Calculated properties

1. MgZnO2 (R3m): PBEsol+D3(BJ) (remark: doubtful) hole mass (harmonic mean over directions) 0.715 m_e